WC run on Y₆InAgZn₄ [I4/mmm, No. 139] (remark: doubtful: it includes the strain energy of another functional's geometry) finished: energy of mixing from Y3AgZn2 and Y3InZn2 in the P4/mmm structure = 8.670 meV/atom